First-principles data

Crystal & Symmetry & System & Functional & Remark & Result & experiment \\
\hline
monoclinic AgZnGaTe$_{3}$ & #8 & p-type transport & r2SCAN + spin-orbit coupling & The undoped crystal's own electrons and holes change the coefficient by 10 μV/K or more up to 10¹⁸ per cm³ at 600 K and up to 10¹⁹ at 900 K, and the second set's often at heavier doping and lower temperature too. Those values, of which some even have their sign reversed, hang on the gap, and on giving electrons and holes the same relaxation time. r2SCAN usually makes a gap too narrow. HSE06 gives these bands a gap of 0.83 eV & 300 K Seebeck coefficient when doped to 1e+18 carriers per cubic centimeter 421 μV/K; 300 K Seebeck coefficient when doped to 1e+19 carriers per cubic centimeter 243 μV/K; 300 K Seebeck coefficient when doped to 1e+20 carriers per cubic centimeter 116 μV/K; 300 K Seebeck coefficient when doped to 1e+21 carriers per cubic centimeter 25 μV/K & - \\
Tl4CdV5O15Cl & P4 & - & r²SCAN & - & maximum thickness-shear electromechanical coupling coefficient k² 5.4 %; maximum e$_{31}$,f of a clamped film 0.33 C m⁻²; maximum energy harvesting figure of merit 0.97 GPa & - \\
hexagonal Pt$_{3}$In$_{2}$ & #194 & temp. 600 K & r²SCAN & - & median phonon mean free path for heat conduction 11 nm; median phonon group velocity (heat-carrying modes) 1.8 km s⁻¹; median phonon lifetime (heat-carrying modes) 5.8 ps & - \\
tetragonal NaHF$_{2}$ & #140 & conduction-band electrons & r2SCAN + spin-orbit coupling & - & maximum S²σ/τ at 300 K 3.2 ×10¹⁰ W/(m K² s); maximum S²σ/τ at 600 K 8.8 ×10¹⁰ W/(m K² s); maximum S²σ/τ at 900 K 16 ×10¹⁰ W/(m K² s) & - \\
Hf2FePtBi2 & I-42d & at 600 K & r²SCAN & - & percentage ratio of third-order to harmonic forces under classical thermal sampling 18; four-phonon share of heat-carrying phonon scattering in per cent 6; off-diagonal contribution to lattice thermal conductivity in percent 7 & - \\
AgHf2(PO4)3 & R-3c & - & r²SCAN & - & u$_{rms}$ of Ag along c at 298 K 0.089 angstrom; u$_{rms}$ of Ag perpendicular to c at 298 K 0.396 angstrom; u$_{rms}$ of Hf along c at 298 K 0.064 angstrom; u$_{rms}$ of Hf perpendicular to c at 298 K 0.071 angstrom; u$_{rms}$ of P along c at 298 K 0.080 angstrom; u$_{rms}$ of P perpendicular to c at 298 K 0.071 angstrom & - \\
Sm3SbO3 & C2/m & at 300 K & r²SCAN & - & median group velocity v$_{g}$ of the heat carriers in the direction of maximum thermal conductivity 1.6 km s⁻¹; median heat-carrier lifetime in the most thermally conductive direction 8.3 ps & - \\
rock-salt CaS & - & - & r²SCAN & - & average linear CTE at 100 K 7.2 ppm/°C; average linear CTE at 200 K 11.9 ppm/°C; average linear CTE at 300 K 13.2 ppm/°C; average linear CTE at 400 K 13.7 ppm/°C; average linear CTE at 500 K 14.0 ppm/°C; average linear CTE at 700 K 14.2 ppm/°C & linear thermal expansion coefficient = 14.7 10⁻⁶/K (273 to 1123 K) \\